DFT results

compound & space group & method & average imaginary part of the interband relative permittivity (800–2500 nm) \\
\hline
BiPd$_{3}$O$_{6}$ & Cmmm, #65 & r2SCAN & 10 \\
SrNi$_{4}$Si$_{6}$ & I-42m, #121 & r2SCAN & 33 \\
BaCa$_{2}$Au$_{9}$ & R-3m, #166 & r2SCAN & 47 \\
Ca$_{2}$Al$_{2}$Ge$_{3}$ & C2/m, #12 & r2SCAN & 8.6 \\
ordered CaMg$_{0.5}$Zn$_{1.5}$Pt$_{2}$ & P-4m2, #115 & r2SCAN & 39 \\
Ba2IrPdGa6 & R-3m & r2SCAN & 37 \\
Pd$_{6}$CuTe & C2/m, #12 & r2SCAN & 55 \\
Sm$_{2}$Mn$_{3}$Cu$_{9}$P$_{7}$ & P-6, #174 & r2SCAN & 18 \\
ordered Y$_{3}$SiTe$_{0.5}$Se$_{1.5}$ & C2/m, #12 & r2SCAN+rVV10 & 7.5 \\
La3Rh3Ga8 & Immm & r2SCAN & 34 \\
La2TcPt3Si4 & P-4m2 & r2SCAN & 30 \\
Ti$_{4}$CSb$_{2}$ & Pbam, #55 & r2SCAN & 28 \\
SrCu$_{4}$F$_{12}$ & Im-3, #204 & r2SCAN & 0.84 \\
Zr$_{7}$As$_{2}$P$_{2}$ & Imm2, #44 & r2SCAN & 36 \\
Ir$_{3}$Ga & I4/mmm, #139 & r2SCAN & 48 \\
ordered NbGa$_{1.5}$Al$_{1.5}$ & P-4m2, #115 & r2SCAN & 12 \\
CaVRh$_{2}$ & P4/mmm, #123 & r2SCAN & 35 \\
Sc4SiAsTe2 & P2/m & r2SCAN & 5.7 \\
NiCu$_{15}$ & P-6m2, #187 & r2SCAN & 20 \\
La2NbIr4Ge3 & P-4m2 & r2SCAN & 28 \\
SrCoRuP2 & I-4m2 & r2SCAN & 18 \\
BiP (bismuth monophosphide) & C2/m, #12 & r2SCAN+rVV10 & 13 \\
YIr$_{6}$Ge$_{4}$ & P-6m2, #187 & r2SCAN & 28 \\
Ti$_{3}$Ru$_{2}$Zn & P4/mmm, #123 & r2SCAN & 32 \\
CaPd$_{8}$Al$_{4}$ & I4/mmm, #139 & r2SCAN & 43 \\
Ba2Zn4AlSi3 & P-4m2 & r2SCAN & 19 \\
Hf2Ru5GaB2 & P4/mbm & r2SCAN & 27 \\
LiNb$_{4}$O$_{6}$ & Pmmm, #47 & r2SCAN & 6.3 \\
LaGaP & C2/m, #12 & r2SCAN+rVV10 & 14 \\
CaLaRhPt & Amm2, #38 & r2SCAN & 34 \\
ZrV & P4/nmm, #129 & r2SCAN & 40 \\
Sc$_{3}$Ru$_{2}$ & I4/mmm, #139 & r2SCAN & 25 \\